First-principles data

Within DFT-r2SCAN, Al₂Ti₄Zr₃ (P6₃/mmc, no. 194) is found to have a formation enthalpy of -0.18 eV atom⁻¹.
Within DFT-r2SCAN, Co₃Mn₂Sc (R3̄m, no. 166) is found to have a formation enthalpy of 0.01 eV atom⁻¹.
K3BS3 (R3m) was studied in DFT-r2SCAN, where its formation enthalpy equals -1.13 eV atom⁻¹.
Within DFT-PBE, HfMnO₃ (R3̄, no. 148) is found to have a formation enthalpy of -2.54 eV atom⁻¹.
Within r2SCAN+U+rVV10, CoPO₃F (Cmc2₁, no. 36) is found to have a formation enthalpy of -2.22 eV atom⁻¹.
Within DFT-PBE, W2N3 (I4/mmm) is found to have a formation enthalpy of -0.24 eV atom⁻¹.
Within r2SCAN+U, CeTl₂NaF₆ (Fm3̄m, no. 225) is found to have a formation enthalpy of -3.06 eV atom⁻¹.
Within DFT-r2SCAN, LiBO₂ (lithium metaborate) (R3̄, no. 148) is found to have a formation enthalpy of -2.50 eV atom⁻¹. Measurements on LiBO2 (P21/c) find a formation enthalpy of -1032.2 kJ/mol, or -2.6745 eV/atom (298.15 K).
Within DFT-PBEsol, Mn₃B₁₀ (C2/m, no. 12) is found to have a formation enthalpy of -0.34 eV atom⁻¹.
MnB₃ (C2/m, no. 12) (non-spin-polarized) was studied in DFT-r2SCAN, where its formation enthalpy equals -0.24 eV atom⁻¹.
Within DFT-HSE06, Ca₂BN₅ (R3̄m, no. 166) is found to have a formation enthalpy of -0.71 eV atom⁻¹.
LiK₂BO₃ (C2/m, no. 12) was studied in DFT-r2SCAN, where its formation enthalpy equals -2.15 eV atom⁻¹.
Within r2SCAN+U, Li2NiIO6 (R3) is found to have a formation enthalpy of -1.20 eV atom⁻¹.
KCuF4 (I4/mcm) was studied in DFT-r2SCAN, where its formation enthalpy equals -2.16 eV atom⁻¹.
Within DFT-PBE, RuAgF₇ (Imma, no. 74) is found to have a formation enthalpy of -1.56 eV atom⁻¹.
AlLi₃S₃ (C2, no. 5) was studied in r2SCAN+rVV10, where its formation enthalpy equals -1.44 eV atom⁻¹.
Within DFT-PBE, CrAgP₂Se₆ (C2, no. 5) is found to have a formation enthalpy of -0.25 eV atom⁻¹.
ordered SnSe₀.₅S₀.₅ (P2₁/m, no. 11) was studied in vdW-DF-cx, where its formation enthalpy equals -0.48 eV atom⁻¹.
Within r2SCAN+D4, SiF₄ (silicon tetrafluoride) (I4̄3m, no. 217) is found to have a formation enthalpy of -3.39 eV atom⁻¹.
Mn₂RbP₂H (Cmcm, no. 63) was studied in DFT-r2SCAN, where its formation enthalpy equals -0.59 eV atom⁻¹.
Within DFT-r2SCAN, Al₂Na₂K₄H₁₁ (P4mm, no. 99) is found to have a formation enthalpy of -0.30 eV atom⁻¹.
Within DFT-r2SCAN, Zr3H4 (Fd-3m) is found to have a formation enthalpy of -0.47 eV atom⁻¹.
Within DFT-PBE, Cu₂NdO₄ (C2/c, no. 15) is found to have a formation enthalpy of -1.59 eV atom⁻¹.
Fr2KYCl6 (Fm-3m) was studied in r2SCAN0, where its formation enthalpy equals -2.51 eV atom⁻¹.